DFT results

F/Cu(111) at a coverage of 9.1 atoms/nm², recoil ejection of Cu from the surface, kick along the outward normal to Cu, 9 Cu-Cu and 2 Cu-F bonds to the surface, 1.33 Å below the highest atom, 0.66 nm² cell at 0 K, one trajectory at 5.908 eV recoil / r2SCAN molecular dynamics (remark: may be off, as the trajectory didn't conserve energy well) / displacement of Cu along the outward surface normal after 112.27 fs 3.57 angstrom / displacement of Cu along the outward surface normal after 135.15 fs 4.02 angstrom / displacement of Cu along the outward surface normal after 167.84 fs 4.55 angstrom